Computed values

TiPt2Cu in Pmmn, (001) surface by the study of adsorption in HSE06 (starting from r2SCAN's structures) -> E_ads of CO (HSE06) -0.949 eV
lead iron sulfide (Pb15FeS48) in No. 8 by r2SCAN+rVV10 -> bulk modulus B 18 GPa
Ce3Th4O14 in C2/m by r2SCAN -> ΔEf -3.98 eV per atom
Ca2ZrO4 in Pbca by r2SCAN -> volume 13.9 A^3/atom
Sr2Mg3Al intermetallic in No. 194 by r2SCAN -> total magnetic moment per atom 0.00 μ_B/atom
(110) LiFeGe2O6 surface in No. 15 by r2SCAN+U -> anion-site hydrogen adsorption energy ΔE_ads -0.68 eV
Y5SiTe5 in No. 12 by r2SCAN+rVV10 -> ΔEf -1.56 eV per atom
zirconium gallium germanide (Zr4Ga3Ge) in No. 25 by r2SCAN -> volumetric mass density 7.04 g cm⁻³, E_hull (compound itself excluded from the hull) -1 meV per atom, cohesive energy 5.19 eV per atom, density of states at the Fermi level 0.48 per eV per atom